Simulation summary

Formula & Space group & Case & Theory & Remark & Result \\
\hline
Ag2Cd & R-3m & lattice fixed to that of Ag2In & revPBE & - & density of states within about 0.2 eV of the Fermi level 0.308 states/eV per atom \\
AuAg2In & P-6m2 & - & r2SCAN meta-GGA & doubtful & density of states within about 0.2 eV of the Fermi level 0.308 states/eV per atom; mean Fermi velocity 9.071 10⁵ m/s \\